First-principles data

r2SCAN+rVV10 run on amorphous Hf0.91Zr0.09OxNy (N/(N+O) = 0.35) (remark: a learned potential made the glass) finished: density ρ = 9.595 g/cc, Young's modulus of elasticity = 166 GPa, average cation coordination number = 6.09, average nearest-neighbor bond length = 2.132 Å, formation energy = -2.98 eV/atom
r2SCAN+rVV10 run on amorphous In0.54Sn0.29Zr0.17O1.73 (remark: a learned potential made the glass) finished: density ρ = 6.457 g/cc, Young's modulus of elasticity = 115 GPa, average cation coordination number = 5.82, average nearest-neighbor bond length = 2.130 Å, formation energy = -2.12 eV/atom
r2SCAN+rVV10 run on amorphous Al0.39Hf0.33Zr0.28OxNy (N/(N+O) = 0.05) (remark: a learned potential made the glass) finished: density ρ = 6.298 g/cc, Young's modulus of elasticity = 160 GPa, average cation coordination number = 5.71, average nearest-neighbor bond length = 2.024 Å, formation energy = -3.41 eV/atom
r2SCAN+rVV10 run on amorphous Y39Hf31Al30 oxide (remark: a learned potential made the glass) finished: density ρ = 6.162 g/cc, Young's modulus of elasticity = 129 GPa, average cation coordination number = 5.88, average nearest-neighbor bond length = 2.130 Å, formation energy = -3.64 eV/atom
r2SCAN+rVV10 run on amorphous Ge40Sb22Te38 (remark: a learned potential made the glass) finished: density ρ = 5.667 g/cc, Young's modulus of elasticity = 32.3 GPa, mean coordination number = 3.08, average nearest-neighbor bond length = 2.706 Å, formation energy = 0.0856 eV/atom
r2SCAN+rVV10 run on amorphous As9Ge21Se42Te28 (remark: a learned potential made the glass) finished: density ρ = 4.716 g/cc, Young's modulus of elasticity = 18.0 GPa, mean coordination number = 2.53, average nearest-neighbor bond length = 2.494 Å, formation energy = -0.0755 eV/atom
r2SCAN+rVV10 run on amorphous Si0.5Y0.32Al0.18O1.75 (remark: a learned potential made the glass) finished: density ρ = 3.470 g/cc, Young's modulus of elasticity = 95.2 GPa, average cation coordination number = 4.94, average nearest-neighbor bond length = 1.957 Å, formation energy = -3.30 eV/atom
r²SCAN run on amorphous Co13Fe67Nb20 (remark: a learned potential made the glass) finished: density ρ = 8.121 g/cc, mean coordination number = 12.7, average nearest-neighbor bond length = 2.660 Å, formation energy = 0.110 eV/atom
r2SCAN+rVV10 run on amorphous Hf0.52Ti0.26Zr0.22O2 (remark: a learned potential made the glass) finished: density ρ = 7.229 g/cc, Young's modulus of elasticity = 138 GPa, average cation coordination number = 6.28, average nearest-neighbor bond length = 2.078 Å, formation energy = -3.60 eV/atom
r2SCAN+rVV10 run on amorphous Si0.62Al0.32Sr0.06OxNy (N/(N+O) = 0.53) (remark: a learned potential made the glass) finished: density ρ = 3.080 g/cc, Young's modulus of elasticity = 173 GPa, average cation coordination number = 4.32, average nearest-neighbor bond length = 1.853 Å, formation energy = -2.00 eV/atom
r2SCAN+rVV10 run on amorphous Si79Y21 oxynitride with 62% N (remark: a learned potential made the glass) finished: density ρ = 3.481 g/cc, Young's modulus of elasticity = 163 GPa, average cation coordination number = 4.44, average nearest-neighbor bond length = 1.901 Å, formation energy = -1.93 eV/atom
r2SCAN+rVV10 run on amorphous Sn0.76Ga0.14Zn0.1O1.83 (remark: a learned potential made the glass) finished: density ρ = 6.355 g/cc, Young's modulus of elasticity = 126 GPa, average cation coordination number = 5.57, average nearest-neighbor bond length = 2.040 Å, formation energy = -1.76 eV/atom
r2SCAN+rVV10 run on amorphous Zr77Al23 oxide (remark: a learned potential made the glass) finished: density ρ = 5.058 g/cc, Young's modulus of elasticity = 150 GPa, average cation coordination number = 6.07, average nearest-neighbor bond length = 2.078 Å, formation energy = -3.57 eV/atom
r2SCAN+rVV10 run on amorphous In35Zn33Ga32 oxide (remark: a learned potential made the glass) finished: density ρ = 5.928 g/cc, Young's modulus of elasticity = 101 GPa, average cation coordination number = 4.77, average nearest-neighbor bond length = 2.023 Å, formation energy = -1.79 eV/atom
r2SCAN+rVV10 run on amorphous Sn0.68Si0.22Mg0.1O1.9 (remark: a learned potential made the glass) finished: density ρ = 5.371 g/cc, Young's modulus of elasticity = 116 GPa, average cation coordination number = 5.36, average nearest-neighbor bond length = 1.995 Å, formation energy = -2.07 eV/atom
a learned potential run on amorphous As11Ge14Se65Si10 finished: density ρ = 3.735 g/cc, number of atoms per unit volume = 31.00 atoms/nm³, mean coordination number = 2.598
r2SCAN+rVV10 run on amorphous La0.4Y0.39Ta0.21O1.71 (remark: a learned potential made the glass) finished: density ρ = 6.400 g/cc, Young's modulus of elasticity = 93.5 GPa, average cation coordination number = 6.53, average nearest-neighbor bond length = 2.321 Å, formation energy = -3.64 eV/atom
r²SCAN run on amorphous B24Co28Fe42Si6 (remark: a learned potential made the glass) finished: density ρ = 7.386 g/cc, mean coordination number = 12.0, average nearest-neighbor bond length = 2.419 Å, formation energy = -0.0401 eV/atom
r2SCAN+rVV10 run on amorphous Ge27S10Se39Te24 (remark: a learned potential made the glass) finished: density ρ = 4.397 g/cc, Young's modulus of elasticity = 17.5 GPa, mean coordination number = 2.56, average nearest-neighbor bond length = 2.441 Å, formation energy = -0.131 eV/atom
r2SCAN+rVV10 run on amorphous Sn0.57Zn0.24Al0.11Ga0.08O1.665 (remark: a learned potential made the glass) finished: density ρ = 6.084 g/cc, Young's modulus of elasticity = 126 GPa, average cation coordination number = 5.28, average nearest-neighbor bond length = 2.018 Å, formation energy = -1.88 eV/atom
r2SCAN+rVV10 run on amorphous (In2O3)0.31(SnO2)0.366(ZnO)0.225(Al2O3)0.099 (remark: a learned potential made the glass) finished: density ρ = 6.162 g/cc, Young's modulus of elasticity = 120 GPa, average cation coordination number = 5.32, average nearest-neighbor bond length = 2.067 Å, formation energy = -1.95 eV/atom
r2SCAN+rVV10 run on amorphous Si0.56La0.29B0.15O1.78 (remark: a learned potential made the glass) finished: density ρ = 3.791 g/cc, Young's modulus of elasticity = 68.2 GPa, average cation coordination number = 4.83, average nearest-neighbor bond length = 2.008 Å, formation energy = -3.16 eV/atom
r2SCAN+rVV10 run on amorphous Hf0.54Zr0.4Al0.06O1.97 (remark: a learned potential made the glass) finished: density ρ = 7.658 g/cc, Young's modulus of elasticity = 157 GPa, average cation coordination number = 6.41, average nearest-neighbor bond length = 2.101 Å, formation energy = -3.68 eV/atom
r²SCAN run on amorphous Zr63Mo22N10W5 (remark: a learned potential made the glass) finished: density ρ = 7.609 g/cc, mean coordination number = 11.9, average nearest-neighbor bond length = 3.036 Å, formation energy = -0.187 eV/atom